{"compound": "Sr2PtH4", "space_group": "I4/mmm", "method": "DFT-r2SCAN", "calculated E_g [eV]": 1.30}
{"compound": "Fe2CoAlC", "space_group": "P4/mmm", "method": "PET-OMat-S (machine-learned potential)", "incompressibility [GPa]": 209}
{"compound": "SnMn₃", "space_group": "P6₃/mmc, no. 194", "system": "at p = 6 GPa", "method": "HSE12s", "net spin moment [Bohr magnetons per atom]": 2.82}
{"compound": "MnSc₂TeO₈", "space_group": "Cmmm, no. 65", "system": "antiferromagnetic order between adjacent (010) planes", "method": "DFT-PBEsol", "net spin moment [Bohr magnetons per atom]": 0.00}
{"compound": "InBi₃S₆", "space_group": "R3m, no. 160", "method": "rev-vdW-DF2", "hole eff. mass (directional harmonic avg.) [m_0]": 0.706}
{"compound": "GaMn₂S₄", "space_group": "Fd3̄m, no. 227", "method": "DFT-r2SCAN", "remark": "not the ground state", "DOS near E_F (about ±0.4 eV) [states/eV per atom]": 0.342, "spin polarization around the Fermi energy [%]": 92.49, "Voigt–Reuss–Hill shear modulus [GPa]": 33.38, "Hill-averaged Young's modulus [GPa]": 88.53, "elastic stiffness constant C11 [GPa]": 112.5, "elastic stiffness constant C12 [GPa]": 71.12}
{"compound": "TaHf₅SiC₃", "space_group": "P3m1, no. 156", "method": "DFT-PBEsol", "formation energy per atom [eV atom⁻¹]": -0.56}
{"compound": "Lu₂MgSiO₆", "space_group": "R3̄, no. 148", "method": "DFT-HSE06", "calculated direct gap E_g,dir [eV]": 6.957}
{"compound": "MnCd₄Se₄Te", "space_group": "I4̄, no. 82", "method": "DFT-r2SCAN", "elastic stiffness constant C33 [GPa]": 60.35, "elastic stiffness constant C44 [GPa]": 21.54, "max. atomic spin moment m_s [Bohr magnetons]": 4.453, "Poisson's ratio ν_H in the Hill approximation": 0.362, "polycrystalline longitudinal sound velocity [km s⁻¹]": 3.584, "speed of sound (shear waves, polycrystal) [km s⁻¹]": 1.667}
{"compound": "RbCrSe2", "space_group": "R-3m", "system": "spins parallel", "method": "PBEsol+SOC", "net spin moment [Bohr magnetons per atom]": 0.75}
{"compound": "RuN₃O₃Cl", "space_group": "P6₃mc, no. 186", "method": "mTASK", "calculated direct gap E_g,dir [eV]": 1.935}
{"compound": "massicot (lead(II) oxide)", "method": "r2SCAN+rVV10", "strong-absorption edge at α = 10 × 10⁴ cm⁻¹ [eV]": 2.990, "reflectivity at 589 nm [%]": 22.40, "refractive index at 589 nm": 2.797, "imaginary refractive index (589 nm)": 0.000, "refractive index at 193 nm": 1.951, "imaginary refractive index (193 nm)": 1.544, "measured": "refractive index 2.61 (massicot, at 589 nm)"}